Q: What does HSE give for Zr6N2O (Pnnm)?
A: The calculated E_gap is 0.00 eV.